Simulation summary

| formula | space group | case | method | remark | result |
|---|---|---|---|---|---|
| wurtzite-type GaN with magnesium substituted on 12.5% and silicon on 12.5% of the cation sites | - | 0 GPa, Ga$_{36}$Mg$_{6}$Si$_{6}$N$_{48}$ quasirandom supercell, single configuration | r2SCAN+rVV10 | - | ECN of N 3.7; mean bond length around N 1.914 Å |
| Ru(0001) (clean surface) | - | reaction HfCp(NMe2)3 → Hf(C5H5)(NMe2)2* + NMe2* (HfCp(NMe2)3 = (cyclopentadienyl)tris(dimethylamido)hafnium) at a full inhibitor layer of acetylacetone (enol) (bound by Hacac → C5H7O2* + ½ H2; 2.5 per nm²), less one molecule per cell,, 1.57 nm² slab cell, gas phase at 10 Pa | transition-state theory on r2SCAN+rVV10 | not checked against measurements; from a constrained structure, not a true saddle; with estimated vibrations | log10 of the frequency factor for reaction of the adsorbed molecule in s⁻¹ at 250 °C 8.4; log10 of the surface reaction rate constant relative to the adsorbed state, k in s⁻¹, T = 250 °C -6.5 |
| perovskite SrTiO3 with 3 Hf for Ti in 8 formula units | - | one quasi-random cell, stress-free, space group P1, pseudocubic axes a ≤ b ≤ c | DFT (LDA) | not checked against measurements; omits the quantum motion that keeps real SrTiO3 non-polar; includes local shifts around the defects | average a-axis polar displacement of titanium atoms 0.057 Å; average Ti polar off-centering along b 0.056 Å; c component of the average Ti polar displacement 0.034 Å |
| Rh | Fm-3m | jump of one solute Co atom into a neighboring Rh vacancy, 2.69 Å jump with fractional vector 0, 0.5, 0.5 | DFT-PBEsol | not checked against measurements | saddle-point energy relative to the initial state 1.43 eV |
| gas-phase abstraction CuI + H → Cu + HI | - | - | transition-state theory with Eckart tunneling on PW6B95-D3(BJ)//ωB97X-D3(BJ) | not checked against measurements; in ωB97M-V at 300 °C it's limited by collisions, so only an upper bound; overstated, as the saddle lies below the reactants; the pair may be trapped as a complex | log10(k$_{∞}$/cm³ molecule⁻¹ s⁻¹) at 100 °C -8.7; log10(k$_{∞}$/cm³ molecule⁻¹ s⁻¹) at 200 °C -8.6; log10(k$_{∞}$/cm³ molecule⁻¹ s⁻¹) at 300 °C -8.6; log10(k$_{∞}$/cm³ molecule⁻¹ s⁻¹) at 400 °C -8.6 |
| non-crystalline InGaZnO$_{4}$ | - | Zn atom (bonded to 4 O; 3.14 Å from the defect) at interstitial H (charge -1; as a hydroxyl; nearest metals Zn at 2.5 Å, Ga at 2.7 Å, Zn at 2.7 Å, In at 2.8 Å and Zn at 2.8 Å) | LAK on r2SCAN geometries | such values missed their lab check; a learned potential made the glass; metals trap two of the electrons, and in HSE06 such forms are almost never as stable as charge +1; includes a lasting rearrangement of the glass | ⁶⁷Zn quadrupole coupling constant (C_Q) 19.8 MHz |
| AlN (aluminum nitride) | No. 186 | wurtzite, (11-22)[-1-123] shear, all other stress components relaxed | RPBE | not checked against measurements | engineering shear strain γ$_{m}$ corresponding to the stress maximum 24.5 % |
| amorphous MoO$_{3}$ with 4.1 OH/nm² (model of the native oxide on Mo) | - | reaction MoCl5 → MoCl4* + Cl* at a full inhibitor layer of aniline (bound by aniline + OH* → C6H6N* + H2O; 2.7 per nm²), less one molecule per cell,, 1.46 nm² supercell | optB88-vdW//r2SCAN+rVV10 | not checked against measurements; its electronic state is in doubt; one patch of a glass that a learned potential made | reaction energy to the adsorbed products, relative to the separated reactants -1.59 eV |